With r2SCAN+rVV10, we obtain for the germanium(110)/zinc selenide (110) interface a W_sep of 1.53 J m⁻², a distance between the closest film and substrate atoms of 2.39 Å and an interfacial dipole step Δ_dip of 0.09 eV.